Simulation summary

formula	case	method	remark	result
H-terminated Si(100)-(2×1) (one H per dimer atom)	band of the torsion of CH3 bonded to C (mixed with the skeletal bend at N bonded to two C and Hf; 2 modes per cell) at the reacting site after the step Si-H* + Hf(NEt2)4 → Si-Hf(NEt2)3* + HNEt2, 1.2 nm² cell	PBEsol	not checked against measurements; the product may have lower forms; less sure, as it couples to atoms that were held; rough, from few k-points	infrared intensity (per cell, summed over both in-plane directions) 5.1 km/mol
alpha-cristobalite SiO₂ (101) surface carrying 4.9 × 10¹⁴ single silanols/cm²	band of the bend of OH bonded to Si (mixed with the Si-O stretch of OH bonded to Si; motion of the slab's own bonds; 4 modes per cell) at the reacting site before the step O-H* + HfCp2Cl2 → O-Hf(C5H5)2Cl* + HCl, 1.6 nm² cell	r²SCAN+rVV10	not checked against measurements	infrared intensity (per cell, field normal to the surface) 6.4 km/mol